DFT results

Cd2SnSeS3 (P1) was studied in SOGGA11-X (remark: doubtful: it includes the strain energy of another functional's geometry), where its energy of mixing from Cd2SnSe4 and Cd2SnS4 in the I-4 structure equals 1.843 meV/atom.
The point defect Cu_Hg in orthorhombic Cd1 Hg2 S3 (Cmc2_1, #36) (1 out of 12) was studied in LDA (remark: doubtful), where its net spin moment of the cell equals 0.386 μB and its largest spin moment on one atom equals 0.104 μB.
Within EV93, the neutral point defect Mo_W (site 3 of 3) in tetragonal Mo1 Nb1 W6 (P4/mmm, #123) (32 atoms per supercell) is found to have a density of states within about 0.4 eV of the Fermi level of 0.421 states/eV per atom.
Within HSE06, cubic C1 La6 Sb2 (Fm-3m, #225) is found to have a calculated band gap of 0.00 eV.
Within MACE-MPA-0 (machine-learned potential), a neutral Sn vacancy in Ba3Au9Sn2 (C2/m) (28-atom cell, from the pure elements) is found to have a defect formation energy of 0.78 eV.
Within HSE06, the point defect Si_C in monoclinic C1 Mg1 Sb1 Sc2 (P2/m, #10) (1 out of 6) is found to have a density of states within about 0.4 eV of the Fermi level of 0.364 states/eV per atom.
The (001) face of monoclinic Ir1 Si1 Te1 (P2_1/c, #14) (14.5 Å thick layer) was studied in WC, where its work function equals 4.63 eV.
The neutral point defect v_La (site 1 of 2) in orthorhombic La3 O6 Zn1 (Cmc2_1, #36) (40 atoms per supercell) was studied in r2SCAN+SOC, where its density of states within about 0.4 eV of the Fermi level equals 0.890 states/eV per atom.
Within HSE06, the point defect Mg_Al in MoSi2-type Au2Al (I4/mmm, #139) (1 out of 9) is found to have a substitution energy of -0.51 eV.
The (001) face of orthorhombic Fe3 Ni4 (Immm, #71) (8.7 Å thick layer) was studied in r²SCAN, where its work function equals 4.38 eV.
Within PBEsol, monoclinic ordered BaSe0.2S0.6Te0.2 (Cm, #8) is found to have an energy of formation of -2.03 eV/atom.
Within r²SCAN, the (100) surface of IrAgGe2 (Pmn21) (3.7 Å film) (remark: doubtful: it includes the strain energy of another functional's geometry) is found to have a surface energy of 0.92 J/m2.
The (101) face of tetragonal Ba1 Se2 Zn1 (P4_2/m, #84) (4.3 Å thick layer) was studied in EV93, where its calculated smallest direct gap equals 2.073 eV.
cubic Mo1 Nb2 Ti1 (Fm-3m, #225) was studied in PET-OMAD-S (machine-learned potential) (remark: without LO-TO splitting), where its top optical phonon equals 252 cm-1.
Within PBEsol, the point defect S_Cl in tetragonal Cl2 Cu2 O5 Te2 (P-4, #81) (dopant: S, 25%) (remark: not the ground state) is found to have a net spin moment of the cell of 3 μB and a largest spin moment on one atom of 0.562 μB.
The (11-20) face of trigonal Al6 Co1 Cu2 Rh1 (P3m1, #156) (8.1 Å thick layer) was studied in HSE03 (remark: doubtful), where its density of states within about 0.2 eV of the Fermi level equals 0.379 states/eV per atom.